Calculated properties

With r2SCAN+U+rVV10, we obtain for a (0 1 1) slab of Cu2O3 (copper oxide) (space group Fdd2) a γ_surf of 1.1 J/m².
Calculations on Zn3Mg9As4Te6(11-21) (space group P3m1) with r2SCAN+rVV10 yield a γ_surf of 0.7 J/m².